Within r2SCAN on r2SCAN+rVV10 geometries, a surface Ti atom (bonded to 4 O and 2 F, and to O of the adsorbate; 1.5 Å below the adsorbate-free surface's top heavy atom) beside intact adsorbed MeOH on fluorinated (110) surface of rutile TiO2 with 5.2 terminal and 5.2 bridging F atoms per nm² (adsorbed at a surface density of 0.87 × 10¹⁴ per cm²) (remark: one of several forms of this termination; the surface is metastable, as it has a lower form; less sure, as electrons probably drifted into a level that the hole pulls down) is found to have a Bader charge of Ti (with the core hole, counting its charge) of 2.13 e.